Computed values

Compound, Space group, Functional, Result
YHf5N6, "C2/m, #12", r²SCAN, elongation of the Wulff shape 1; flatness of the equilibrium crystal habit 1.01; Wulff-shape surface energy Σγ_hkl A_hkl/ΣA_hkl 1.569 J/m^2; energy of formation of a 5 nm nanocrystal -1.721 eV per atom
Gd3NiSi2, "Pnma, #62", r²SCAN, elongation of the Wulff shape 1.22; flatness of the equilibrium crystal habit 1.1; fractional area of the dominant set of symmetry-equivalent faces on the Wulff polyhedron 37 %; Wulff-shape surface energy Σγ_hkl A_hkl/ΣA_hkl 1.17 J/m^2; energy of formation of a 5 nm nanocrystal -0.546 eV per atom; Wulff crystal sphericity 0.94
Y2Ag3, "I4/mmm, #139", r²SCAN, elongation of the Wulff shape 1; flatness of the equilibrium crystal habit 1; fractional area of the dominant set of symmetry-equivalent faces on the Wulff polyhedron 23 %; Wulff-shape surface energy Σγ_hkl A_hkl/ΣA_hkl 1.12 J/m^2; energy of formation of a 5 nm nanocrystal -0.104 eV per atom; Wulff crystal sphericity 0.96
LaPt6B2, "P6/mmm, #191", r²SCAN, elongation of the Wulff shape 1.1; flatness of the equilibrium crystal habit 1; fractional area of the dominant set of symmetry-equivalent faces on the Wulff polyhedron 40 %; Wulff-shape surface energy Σγ_hkl A_hkl/ΣA_hkl 1.647 J/m^2; energy of formation of a 5 nm nanocrystal -0.542 eV per atom; Wulff crystal sphericity 0.95
KDy3S4, P63/mmc, r²SCAN, elongation of the Wulff shape 1; flatness of the equilibrium crystal habit 1.5; Wulff-shape surface energy Σγ_hkl A_hkl/ΣA_hkl 0.75 J/m^2; energy of formation of a 5 nm nanocrystal -2.083 eV per atom; Wulff crystal sphericity 0.91; {0001} Wulff area fraction 34 %
Ta2S, Pbcm, r²SCAN, elongation of the Wulff shape 1.6; flatness of the equilibrium crystal habit 1.472; fractional area of the dominant set of symmetry-equivalent faces on the Wulff polyhedron 46 %; Wulff-shape surface energy Σγ_hkl A_hkl/ΣA_hkl 1.03 J/m^2; energy of formation of a 5 nm nanocrystal -0.537 eV per atom; Wulff crystal sphericity 0.79
hexagonal InGaO3, "P63/mmc, #194", r²SCAN, elongation of the Wulff shape 1.32; flatness of the equilibrium crystal habit 1; fractional area of the dominant set of symmetry-equivalent faces on the Wulff polyhedron 51 %; Wulff-shape surface energy Σγ_hkl A_hkl/ΣA_hkl 1.318 J/m^2; energy of formation of a 5 nm nanocrystal -1.848 eV per atom; Wulff crystal sphericity 0.93
Cd2SnGeAs4, "I-4, #82", r²SCAN+rVV10, elongation of the Wulff shape 1; flatness of the equilibrium crystal habit 1.01; fractional area of the dominant set of symmetry-equivalent faces on the Wulff polyhedron 33 %; Wulff-shape surface energy Σγ_hkl A_hkl/ΣA_hkl 0.73 J/m^2; energy of formation of a 5 nm nanocrystal -0.004 eV per atom; Wulff crystal sphericity 0.96